DFT results

Formula  Case  Method  Remark  Conduction valley energy at k = 0.21·Z (from Γ) relative to the CBM in the undoped host [eV]  Change upon doping in the energy offset from the CBM of the conduction valley at fractional position 0.21 on the path from Γ to Z [eV]  Energy of the R conduction valley above the CBM, undoped host [eV]  Change in the R-point conduction valley energy measured from the band edge due to doping [eV]
InAlP2 (P-4m2) with Sn on 12.5% of the Al sites (1.4×10²¹ cm⁻³)  ordered alloy, periodic array of neutral dopants, at the undoped r2SCAN lattice, no spin-orbit coupling  r2SCAN  not checked against measurements; its carriers are neither clearly free nor bound  0.133  -0.059  0.264  0.043
InAlP2 (P-4m2) with C replacing 3.12% of the P atoms, i.e. 6.8×10²⁰ C atoms per cm³  ordered alloy, periodic array of neutral dopants, at the undoped r2SCAN lattice, no spin-orbit coupling  r2SCAN  not checked against measurements  0.134  -0.032  0.267  -0.042